| crystal | space group | theory | remark | d11 coefficient [pC/N] | d14 coefficient [pC/N] | d15 coefficient [pC/N] | d22 coefficient [pC/N] | d31 coefficient [pC/N] | d33 coefficient [pC/N] |
|---|---|---|---|---|---|---|---|---|---|
| Bi₂NiAlO₆ | R3, No. 146 | r²SCAN+U and HSE06 | signs depend on the cell's orientation | -1.8 | -2.5 | 18.8 | 3.1 | 2.4 | 10.5 |